Computed values

formula & space group & system & theory & remark & result \\
\hline
ordered CdS$_{0.6}$Se$_{0.2}$Te$_{0.2}$ (010) & Imm2 & 4.3 Å thin film & BEEF-vdW & - & ionisation energy 5.5 eV \\
H$_2$HgNCl & Pmma & sheet, 2-layer & SCAN+rVV10 & - & CBM depth below vacuum 6.4 eV \\
YSc5S6 & C2/m & (010) surface, 5.5 Å film & BEEF-vdW & - & density of states within about 0.2 eV of the Fermi energy 0.642 states/eV per atom \\
Sc$_2$CrH$_6$ & Fm-3m & Mo$_\text{Cr}$ center, site fraction 1/4 & r²SCAN+rVV10 & - & ΔE$_{sub}$ 0.3 eV \\
ordered Ta$_{0.5}$Nb$_{0.5}$As$_{0.125}$P$_{0.875}$ & Cm & neutral V$_\text{Nb}$ center (site 4 of 4), simulation box of 32 atoms & WC & - & density of states within about 0.4 eV of the Fermi energy 0.392 states/eV per atom \\
fcc Co & - & Ca$_\text{Co}$ center, site fraction 1/27 & GAM & doubtful & M$_{tot}$ per cell 45.69 Bohr magnetons \\
ordered In$_{0.25}$Ga$_{0.75}$S & R3m & Zn$_\text{Ga}$ center (site 1 of 3), site fraction 1/12 & PBEsol+D3 & doubtful: it includes the strain energy of another functional's geometry & ΔE$_{sub}$ 0.9 eV \\
LiRhS$_2$ (10-10) & P-3m1 & 12.4 Å thin film & LDA & doubtful: it includes the strain energy of another functional's geometry & γ$_{surf}$ 1.1 J/m^2 \\
Nb$_4$ZnAlC$_2$ & P-6m2 & neutral V$_\text{Nb}$ center (site 1 of 2), simulation box of 32 atoms & PBEsol & - & density of states within about 0.4 eV of the Fermi energy 0.434 states/eV per atom \\
Fe$_4$Pt$_5$ & I4/mmm & - & MEAM (force field) & - & G$_{VRH}$ 66.25 GPa; Young's modulus (Voigt–Reuss–Hill average) 181.5 GPa; C$_{11}$ 337.3 GPa; C$_{12}$ 145.5 GPa; C$_{13}$ 207.3 GPa; C$_{33}$ 292.2 GPa \\
InGaTe (11-20) & P3m1 & 8.3 Å thin film & r2SCAN & - & calculated band-gap energy 0.0 eV \\
Hf4PdCu & P4/mmm & - & N12 & doubtful: it includes the strain energy of another functional's geometry & formation energy -0.3 eV atom⁻¹ \\
ordered W$_5$Ge$_{0.5}$Si$_{2.5}$ & C2 & Ga$_\text{Si}$ center (next to 2 Ge and 8 W), site fraction 1/10 & PBEsol & - & density of states within about 0.4 eV of the Fermi energy 0.543 states/eV per atom \\
okayamalite (Ca$_2$B$_2$SiO$_7$) & - & (100) facet, 10.6 Å thin film & r²SCAN+D4 & - & ionisation energy 6.3 eV \\
RbCaCl$_3$ & R3c & neutral V$_\text{Rb}$ center, simulation box of 30 atoms & PBEsol & - & M$_{tot}$ per cell 0.996 Bohr magnetons; highest spin magnetic moment among all atomic sites 0.123 Bohr magnetons \\
GaAlP2 & P3m1 & Pb substituting for Al (site 3 of 4), 1 in 16 & PBEsol & - & ΔE$_{sub}$ 2.6 eV \\